Computed values

NbSe<sub>5</sub> (Cmcm), freestanding sheet, 2L
functional: HSE06+D3(BJ)
mean density of states in a window of roughly ±0.2 eV centred on E<sub>F</sub>: 0.224 states/eV per atom

MoNi2Cu (P4/mmm), (110) surface, 3.7 Å film
functional: DFT (r2SCAN)
surface formation energy: 2.5 J/m2